Simulation summary

the vapor-phase ligand metathesis of AlH(CH<sub>3</sub>)<sub>2</sub> with SiH(CH<sub>3</sub>)<sub>3</sub> giving AlH<sub>2</sub>(CH<sub>3</sub>) and Si(CH<sub>3</sub>)<sub>4</sub> was studied in transition-state theory with Eckart tunneling on ωB97M-V//ωB97X-D3(BJ) (remark: not checked against measurements), where its high-pressure-limit log₁₀(reaction efficiency per collision) at 100 °C equals -19.0, its high-pressure-limit log₁₀(reaction efficiency per collision) at 200 °C equals -16.3, its high-pressure-limit log₁₀(reaction efficiency per collision) at 300 °C equals -14.4 and its high-pressure-limit log₁₀(reaction efficiency per collision) at 400 °C equals -13.1.

Within transition-state theory with Eckart tunneling on ωB97M-V//ωB97X-D3(BJ), the gas-phase protolysis MoO2(acac)2 + H2O2 → MoO2(acac)(OOH) + Hacac (Hacac: acetylacetone (enol), acac: acetylacetonate) (remark: this method missed its lab check on rates) is found to have a high-pressure-limit log₁₀(reaction efficiency per collision) at 100 °C of -6.0, a high-pressure-limit log₁₀(reaction efficiency per collision) at 200 °C of -5.9, a high-pressure-limit log₁₀(reaction efficiency per collision) at 300 °C of -5.8 and a high-pressure-limit log₁₀(reaction efficiency per collision) at 400 °C of -5.7.

W(NH<sub>2</sub>)Cl<sub>5</sub> + NH<sub>3</sub> → W(NH<sub>2</sub>)<sub>2</sub>Cl<sub>4</sub> + HCl (gas-phase protonolysis) was studied in transition-state theory with Eckart tunneling on ωB97M-V//ωB97X-D3(BJ) (remark: this method missed its lab check on rates), where its high-pressure-limit log₁₀(reaction efficiency per collision) at 100 °C equals -9.7, its high-pressure-limit log₁₀(reaction efficiency per collision) at 200 °C equals -8.7, its high-pressure-limit log₁₀(reaction efficiency per collision) at 300 °C equals -8.1 and its high-pressure-limit log₁₀(reaction efficiency per collision) at 400 °C equals -7.6.

Within transition-state theory with Eckart tunneling on ωB97M-V//ωB97X-D3(BJ), the gas-phase silylation W((CH3)3CN)2(N(CH3)2)2 + Si2H6 → W((CH3)3CN)2(N(CH3)2)(SiH3) + SiH3N(CH3)2 (remark: not checked against measurements) is found to have a high-pressure-limit log₁₀(reaction efficiency per collision) at 100 °C of -19.0, a high-pressure-limit log₁₀(reaction efficiency per collision) at 200 °C of -16.6, a high-pressure-limit log₁₀(reaction efficiency per collision) at 300 °C of -14.9 and a high-pressure-limit log₁₀(reaction efficiency per collision) at 400 °C of -13.8.

the gas-phase protolysis HfCl4 + (CH3)3CNH2 → Hf((CH3)3CNH)Cl3 + HCl was studied in transition-state theory with Eckart tunneling on ωB97M-V//ωB97X-D3(BJ) (remark: this method missed its lab check on rates), where its high-pressure-limit log₁₀(reaction efficiency per collision) at 100 °C equals -12.6, its high-pressure-limit log₁₀(reaction efficiency per collision) at 200 °C equals -11.1, its high-pressure-limit log₁₀(reaction efficiency per collision) at 300 °C equals -10.1 and its high-pressure-limit log₁₀(reaction efficiency per collision) at 400 °C equals -9.4.

RuF5 + (CH3)2NNH2 → Ru(CH3N(CH3)NH)F4 + HF (protonolysis, gas phase) was studied in transition-state theory with Eckart tunneling on ωB97M-V//ωB97X-D3(BJ) (remark: this method missed its lab check on rates; in ωB97M-V at 300 °C it's limited by collisions, so only an upper bound; needs a change of spin, so may be far slower; overstated, as the saddle lies below the reactants), where its log10 of the fraction of collisions that lead to reaction at 100 °C, quartet path, high-pressure limit equals 0.0, its log10 of the fraction of collisions that lead to reaction at 200 °C, quartet path, high-pressure limit equals 0.0, its log10 of the fraction of collisions that lead to reaction at 300 °C, quartet path, high-pressure limit equals 0.0 and its log10 of the fraction of collisions that lead to reaction at 400 °C, quartet path, high-pressure limit equals 0.0.

the vapor-phase ligand metathesis of SiF<sub>4</sub> with SiH<sub>2</sub>I<sub>2</sub> giving SiF<sub>3</sub>I and SiH<sub>2</sub>FI was studied in transition-state theory with Eckart tunneling on ωB97M-V//ωB97X-D3(BJ) (remark: not checked against measurements), where its high-pressure-limit log₁₀(reaction efficiency per collision) at 100 °C equals -27.6, its high-pressure-limit log₁₀(reaction efficiency per collision) at 200 °C equals -22.8, its high-pressure-limit log₁₀(reaction efficiency per collision) at 300 °C equals -19.6 and its high-pressure-limit log₁₀(reaction efficiency per collision) at 400 °C equals -17.4.

Within transition-state theory with Eckart tunneling on ωB97M-V//ωB97X-D3(BJ), the gas-phase ligand exchange Ti(CH3)2Cp2 + SiH3N(CH3)2 → Ti(N(CH3)2)(CH3)Cp2 + SiH3CH3 (remark: not checked against measurements) is found to have a high-pressure-limit log₁₀(reaction efficiency per collision) at 100 °C of -31.9, a high-pressure-limit log₁₀(reaction efficiency per collision) at 200 °C of -27.0, a high-pressure-limit log₁₀(reaction efficiency per collision) at 300 °C of -23.8 and a high-pressure-limit log₁₀(reaction efficiency per collision) at 400 °C of -21.6.